Calculated properties

triclinic InGa2S4 in P1, (112) surface plane / r2SCAN+rVV10 / E_surf: 0.52 J/m2